Calculated properties

compound & space group & case & functional & remark & result \\
\hline
CS$_2$ & R$\bar{3}$c & P = 1 GPa & HSE06+D3 & - & theoretical VBM–CBM gap 3.78 eV \\
Ta6O & C2/m & at 6 GPa & DFT (PBEsol) & - & density of states within about 0.4 eV of the Fermi energy 0.652 states/eV per atom \\
Cs$_2$N$_3$I & P4/mbm & - & PBEsol+D3(BJ) & - & theoretical VBM–CBM gap 4.00 eV \\
SnMo$_3$S$_2$Se$_6$ & P3m1 & - & MACE-MPA-0 (machine-learned potential) & doubtful: it includes the strain energy of another functional's geometry & enthalpy of formation -0.46 eV per atom \\